Compound & Case & Theory & Remark & Vertical level above valence band of β-Ga2O3 (charge -1 to -2) [eV] & Relaxation energy after the vertical transition from charge -1 to -2 [eV] & Vertical level above valence band of β-Ga2O3 (charge -2 to -1) [eV] & Relaxation energy after the vertical transition from charge -2 to -1 [eV] & Offset ΔQ of the potential energy minima in the configuration coordinate diagram, -1/-2 [amu^½ Å] \\
\hline
vacant oxygen site near the boundary between amorphous SiO$_2$ and the ($\bar{2}$01) face of β-phase Ga$_2$O$_3$ & 2.9 Å into the β-Ga2O3 from interface 1, at a site bonded to 4 Ga & DFT-HSE06 & one site in one model; a metastable level; not converged with the cell's size; this method missed its lab check; includes rebonding & 4.74 & 1.54 & 1.84 & 1.36 & 12.1 \\